Calculated properties

When Pd on In's site in In3AlAs4 (P-43m) (an ordered alloy) is calculated with r2SCAN+rVV10, the nearest-neighbour Pd–As distance, charge state 0 is 2.43 angstrom and the magnitude of the Pd displacement from its lattice site for defect charge 0 is 0.29 angstrom.